r²SCAN+rVV10 run on Te3Se3 (R3), (01-12) surface finished: specific surface energy = 0.28 J/m^2